DFT results

Q: What does HISS give for interstitial carbon (C(i)) in cubic diamond (C) (spin state with total moment 1 μB for defect charge -1 and 0 μB for defect charge -2, metastable form of the defect at charge -1) (remark: such values missed their lab check)?
A: The reorganization energy in charge state -1, from the optimized geometry of charge state -2 is 0.08 eV, the Huang–Rhys factor on the q = -1 potential energy surface, starting from the q = -2 structure is 0.85, the effective phonon energy at charge -1, -1/-2 configuration coordinate is 92 meV, the reorganization energy in charge state -2, from the optimized geometry of charge state -1 is 0.08 eV, the Huang–Rhys factor on the q = -2 potential energy surface, starting from the q = -1 structure is 0.83 and the effective phonon energy at charge -2, -1/-2 configuration coordinate is 92 meV.